DFT results

Bi substituting for Te (site 1 of 3) in Sr6SeTe5 (C2/m) (1 in 15) was studied in r2SCAN, where its total spin moment per cell equals 1 μB and its largest atomic spin magnetic moment equals 0.520 μB.
A neutral Se vacancy (site 5 of 5) in Hf4TiSe10 (P-3m1) (45-atom cell) was studied in r2SCAN+D3(BJ)-ATM, where its theoretical energy of the lowest unoccupied state relative to the highest occupied state equals 0.000 eV.
Within SevenNet-0 (machine-learned potential), Ta2NbRu (Fm-3m) is found to have a ΔE_f of -0.23 eV/atom.
The (10-11) surface of Co2Al3 (R-3m) (4.7 Å film) was studied in HSE12, where its theoretical band gap E_g equals 0.00 eV.
A neutral Ru vacancy in RuCuZn2 (P4/mmm) (32-atom cell, from the pure elements) was studied in PBEsol, where its ΔE_f equals 0.70 eV.
Within r2SCAN, Cd5Zn3Se8 (Cm) is found to have an a-axis length of 28.65 Å, a b lattice parameter of 4.196 Å and a lattice parameter c of 7.286 Å.
MgGaAlS3Te (P1) was studied in PET-OMat-S (machine-learned potential), where its Debye temperature Θ_D from the average sound velocity equals 277.3 K.
Rb2Cd2OSe2 (C2/m) was studied in MACE-MPA-0 (machine-learned potential), where its bulk elastic modulus equals 22 GPa.
Within rev-vdW-DF2, Ge4TeSe3 (Pm-3m) is found to have a Debye temperature Θ_D from the average sound velocity of 318.3 K.
Within evGW0@r2SCAN, the Ag_In defect in In2S3 (R-3c) (1 in 16) (remark: doubtful) is found to have a theoretical maximum bandgap in the neighbourhood of the Fermi energy of 0.758 eV and a theoretical energy of the lowest unoccupied state relative to the highest occupied state of 0.758 eV. In experiments on undoped In2S3 (I41/amd), the band gap is 2.1 eV.
A (0 1 0) slab of Y2IrNi (Amm2) (7.7 Å film) was studied in HSE06, where its theoretical band gap E_g equals 0.00 eV.
Within r2SCAN, a (10-11) slab of Pt2Sn3 (R-3c) (8.3 Å film) is found to have a theoretical band gap E_g of 0.00 eV.